Computed values

With GGA-PBE, we obtain for HfNbCN (#156) a density of states N(E) averaged over approximately E_F ± 0.2 eV of 0.174 states/eV per atom and an average v_F of 4.662 10⁵ m/s.
With GGA-PBE, we obtain for AgTi₃ intermetallic (#139) (same cell size and shape as AgAl₃) a density of states N(E) averaged over approximately E_F ± 0.2 eV of 1.571 states/eV per atom and an average v_F of 1.754 10⁵ m/s.
With r²SCAN, we obtain for NbWCN (#156) a density of states N(E) averaged over approximately E_F ± 0.2 eV of 0.239 states/eV per atom, an average v_F of 3.990 10⁵ m/s, a directionally averaged bare plasma frequency of 3.751 eV, a ħω_p,ab of 3.898 eV, an intraband plasma energy for polarisation parallel to the c axis of 3.436 eV and a direction-averaged ρλ of 21.44 10⁻¹⁶ Ω m².
Calculations on antiperovskite La₃AlN (#221) (same cell size and shape as La₃InN) with GGA-PBEsol yield a density of states N(E) averaged over approximately E_F ± 0.2 eV of 0.518 states/eV per atom.